r²SCAN predicts that a randomly substituted solid solution of Ru0.25Ti0.75 (P6_3/mmc) (remark: The cell didn't keep the structure that is given, since the atoms of one kind of site moved 0.43 Å together, its atoms lie 0.42 Å (rms) from their sites and it was strained by 11%, so its values are those of a distorted form) has an E_mix of -292.2 meV/atom, an interaction parameter Ω of -1.559 eV per shared site, a calculated density of 6.45 g cm⁻³ and a (V − V_Vegard)/V_Vegard of -1.2 %.
r²SCAN predicts that a randomly substituted solid solution of Al0.633Sc0.367N (P6_3mc) has an E_mix of 121.8 meV/atom, an interaction parameter Ω of 1.049 eV per shared site, a calculated density of 3.39 g cm⁻³ and a (V − V_Vegard)/V_Vegard of 1.3 %.
r²SCAN gives a randomly substituted solid solution of Nb3Te0.25Rh0.75 (Pm-3n) an E_mix of 22.4 meV/atom, an interaction parameter Ω of 0.477 eV per shared site, a calculated density of 9.27 g cm⁻³ and a (V − V_Vegard)/V_Vegard of 0.1 %.
r²SCAN gives a randomly substituted solid solution of LaV0.25As0.75O4 (P2_1/c) an E_mix of -0.1 meV/atom, an interaction parameter Ω of -0.002 eV per shared site, a calculated density of 5.41 g cm⁻³ and a (V − V_Vegard)/V_Vegard of 0.0 %.
r²SCAN predicts that a randomly substituted solid solution of IrSbS0.5Te0.5 (P2_13) has an E_mix of 51.4 meV/atom, an interaction parameter Ω of 0.617 eV per shared site, a calculated density of 10.58 g cm⁻³ and a (V − V_Vegard)/V_Vegard of 0.8 %.
r²SCAN gives a randomly substituted solid solution of BaNb0.5Ti0.5O3 (Pm-3m) an E_mix of -17.3 meV/atom, an interaction parameter Ω of -0.346 eV per shared site, a spin magnetisation per atom of 0.00 μB/atom, a calculated density of 6.39 g cm⁻³ and a (V − V_Vegard)/V_Vegard of 0.2 %.
r²SCAN predicts that a randomly substituted solid solution of Si0.969Ti0.031C (F-43m) has an E_mix of 15.6 meV/atom, an interaction parameter Ω of 1.047 eV per shared site, a calculated density of 3.24 g cm⁻³ and a (V − V_Vegard)/V_Vegard of 0.0 %.
r²SCAN gives a randomly substituted solid solution of Ca2Ge0.5Si0.5O4 (Pnma) an E_mix of 1.5 meV/atom, an interaction parameter Ω of 0.041 eV per shared site, a calculated density of 3.28 g cm⁻³ and a (V − V_Vegard)/V_Vegard of 0.0 %.
r²SCAN gives a randomly substituted solid solution of Cr0.5Mn0.5Si (P2_13) an E_mix of -3.2 meV/atom, an interaction parameter Ω of -0.026 eV per shared site, a spin magnetisation per atom of 0.74 μB/atom, a calculated density of 5.66 g cm⁻³ and a (V − V_Vegard)/V_Vegard of -0.9 %.
r2SCAN+rVV10 gives a random alloy of Cd0.75Cr0.25Se (P63mc) an E_mix of 32.8 meV/atom, an interaction parameter Ω of 0.350 eV per shared site, a spin magnetisation per atom of 0.50 μB/atom, a calculated density of 5.40 g cm⁻³ and a (V − V_Vegard)/V_Vegard of -0.4 %.
r2SCAN+rVV10 predicts that a random alloy of Pb0.5Mn0.5S (Fm-3m) (remark: The cell didn't keep the structure that is given, since its atoms lie 0.36 Å (rms) from their sites, so its values are those of a distorted form) has an E_mix of 83.0 meV/atom, an interaction parameter Ω of 0.664 eV per shared site, a calculated density of 6.08 g cm⁻³ and a (V − V_Vegard)/V_Vegard of 4.7 %.
r2SCAN+rVV10 predicts that a randomly substituted solid solution of Sn0.625Rh0.375S (Pnma) has an E_mix of 45.9 meV/atom, an interaction parameter Ω of 0.392 eV per shared site, a spin magnetisation per atom of 0.01 μB/atom, a calculated density of 5.99 g cm⁻³ and a (V − V_Vegard)/V_Vegard of -4.7 %.
r²SCAN gives a randomly substituted solid solution of Al2.5In1.5C3 (R-3m) an E_mix of 83.7 meV/atom, an interaction parameter Ω of 0.625 eV per shared site, a calculated density of 4.85 g cm⁻³ and a (V − V_Vegard)/V_Vegard of 1.0 %.
r2SCAN+rVV10 predicts that a randomly substituted solid solution of Mg0.889Zn0.111Se (F-43m) has an E_mix of 5.3 meV/atom, an interaction parameter Ω of 0.107 eV per shared site, a calculated density of 3.50 g cm⁻³ and a (V − V_Vegard)/V_Vegard of 0.0 %.
r²SCAN gives a randomly substituted solid solution of SrW0.75Mo0.25O4 (I4_1/a) an E_mix of 0.0 meV/atom, an interaction parameter Ω of 0.002 eV per shared site, a calculated density of 5.92 g cm⁻³ and a (V − V_Vegard)/V_Vegard of 0.0 %.
r²SCAN predicts that a randomly substituted solid solution of Ti0.875Zr0.125O2 (Pbca) has an E_mix of 10.8 meV/atom, an interaction parameter Ω of 0.297 eV per shared site, a calculated density of 4.27 g cm⁻³ and a (V − V_Vegard)/V_Vegard of 0.1 %.